{"formula": "TaSi₂", "sg": "P6₂22, no. 180", "case": "one Cl atom captured by the Si monovacancy", "xc": "r2SCAN meta-GGA", "remark": "not checked against measurements", "log₁₀ c_v for 50% Cl trapping at 100 °C (c_v in vacancies per host atom)": -78.0, "log₁₀ c_v for 50% Cl trapping at 400 °C (c_v in vacancies per host atom)": -43.2, "log₁₀ c_v for 50% Cl trapping at 800 °C (c_v in vacancies per host atom)": -27.1}
{"formula": "amorphous In-Ga-Zn oxide (In:Ga:Zn = 2:3:1)", "case": "Ga atom (bonded to 5 O; 2.82 Å from the defect) at interstitial H (charge +1; as a hydroxyl; nearest metals Ga at 2.4 Å, Ga at 2.6 Å, In at 2.7 Å, Ga at 2.8 Å and Ga at 3.0 Å)", "xc": "r2SCAN meta-GGA", "remark": "such values missed their lab check; a learned potential made the glass", "NQCC C_Q for Ga-71 [MHz]": 10.5, "asymmetry parameter η of the electric field gradient tensor": 0.64}
{"formula": "IrH(PF₃)₄* → Ir(PF₃)₄* + H* on Ir(111) precovered with 3.7 N/nm²", "case": "in-plane cell area 1.61 nm²", "xc": "rev-vdW-DF2", "remark": "this method missed its lab check on clean surfaces' barriers; an adsorbed state may be short-lived; the barrier may be too low, as DFT didn't follow the whole path", "activation energy from the adsorbed reactant [eV]": 0.51, "reverse E_a relative to isolated adsorbed products [eV]": 1.12}
{"formula": "CH3 adsorbed on Al-terminated RuAl(100) precovered with 2.5 (EtCp) per nm²", "case": "1.61 nm² cell", "xc": "rev-vdW-DF2", "remark": "the layer rearranges into a higher form than its reference, and a lower one may exist; the search may have missed a lower arrangement of the layer", "nearest surface Al distance from adsorbate C [Å]": 2.02, "C-H bond length of the adsorbed species [Å]": 1.10}
{"formula": "α-Al₂O₃", "case": "Ga_Al-F_O complex, charge 0, spin 1/2, about C1 symmetry, nucleus: Ga with 5 O at 1.93 to 2.25 Å, part of the defect and with the most spin", "xc": "PBEsol on HSE06 geometries", "remark": "this charge is never the stable one; the isotropic part lacks core polarization", "isotropic hyperfine parameter a(⁶⁹Ga) [MHz]": 6843, "⁶⁹Ga anisotropic hyperfine parameter b (A∥ = a + 2b) [MHz]": 43.9}
{"formula": "a-InGaZnO (In:Ga:Zn = 1:4:1)", "case": "O atom (neighbours Ga at 1.81 Å (which has 4 O), Zn at 1.92 Å (4 O), Zn at 1.97 Å (4 O); 2.63 Å from the defect) at an O vacancy (charge +2; the missing O was bonded to 2 Ga and 2 Zn; nearest metals Ga at 2.0 Å, Zn at 2.4 Å, Ga at 2.8 Å, Zn at 2.9 Å and Zn at 3.3 Å)", "xc": "r2SCAN ΔSCF", "remark": "not checked against measurements; a learned potential made the glass; without the cell's charged background, about 0.2 eV higher per unit of positive charge", "ΔBE(O 1s) relative to the O mean in the defect-free film [eV]": -0.15}
{"formula": "bare MgO(100)", "case": "one impact of a neutral 15 eV Ar atom, incident along the normal, aimed at a point 0.1 Å from the middle of the widest gap between the top atoms, on a line that passes 1.40 Å from O at the top and 1.45 Å from Mg at the top, slab at 0 K, at the moment of the greatest force on the projectile", "xc": "r2SCAN+rVV10 on r2SCAN geometries", "remark": "not checked against measurements; one trajectory, not a mean", "potential energy V (zero for the slab at rest with the projectile far away) [eV]": 7.97}
{"formula": "amorphous Ga2O3", "case": "Ga atom (bonded to 5 O; 4.00 Å from the defect) at interstitial H (charge +1; as a hydroxyl; nearest metals Ga at 2.4 Å, Ga at 2.5 Å, Ga at 2.7 Å, Ga at 3.0 Å and Ga at 3.5 Å)", "xc": "LAK on r2SCAN geometries", "remark": "such values missed their lab check; a learned potential made the glass; includes a lasting rearrangement of the glass", "NQCC C_Q for Ga-71 [MHz]": -22.4}
{"formula": "amorphous oxide of Ga and Zn in the atomic ratio 1:2", "case": "O atom (bonded to 1 Ga and 2 Zn; 2.82 Å from the defect) at interstitial H (charge +1; as a hydroxyl; nearest metals Zn at 2.3 Å, Zn at 2.5 Å, Ga at 2.6 Å, Zn at 2.8 Å and Zn at 2.9 Å)", "xc": "r2SCAN meta-GGA", "remark": "not checked against measurements; a learned potential made the glass; without the cell's charged background, about 0.2 eV higher per unit of positive charge; with the core hole its sign may differ", "ΔE_B(O 1s, initial state) with respect to the pristine-film O average [eV]": 0.06, "defect-induced initial-state shift in the O 1s binding energy of the same atom [eV]": 0.17}
{"formula": "a free-standing (100) film of 6 cation layers cut from non-polar orthorhombic (Pbcn) ZrO2", "case": "indexed on a 5.0 × 5.6 × 5.2 Å cell, with 1 H2O taken up on each face per 29 Å² cell", "xc": "one-shot HSE06 on r2SCAN+rVV10 orbitals and geometries", "remark": "the same calculation in r2SCAN+rVV10 missed its lab check; the Pbcn crystal isn't quite a minimum; the bare film is only metastable", "ΔE per adsorbed H₂O with respect to the clean film (negative when adsorption is favored) [eV]": -2.030}
{"formula": "amorphous oxide of In and Ga in the atomic ratio 1:5", "case": "no defects", "xc": "LAK on r2SCAN geometries", "remark": "such values missed their lab check, which had only other elements; a learned potential made the glass", "site- and sample-averaged magnitude of the quadrupolar coupling C_Q for ¹¹⁵In (8 quenched samples) [MHz]": 216, "average absolute indium-115 quadrupole coupling constant C_Q (smallest of 8 quenched samples) [MHz]": 176, "mean ¹¹⁵In NQCC magnitude (C_Q, highest of 8 quenched configurations) [MHz]": 241, "1σ dispersion of the mean absolute C_Q(¹¹⁵In) over 8 quenched samples [MHz]": 22}
{"formula": "the reaction Rh(EtCp)(chd)* → Rh(chd)* + (EtCp)* on Rh(111) precovered with 1.3 (EtCp) per nm²", "case": "1.57 nm² cell, chd: 1,3-cyclohexadiene", "xc": "rev-vdW-DF2", "remark": "this method missed its lab check on clean surfaces' barriers; the path may rise further; only an estimate, as no saddle converged", "activation energy from the adsorbed reactant [eV]": 0.50}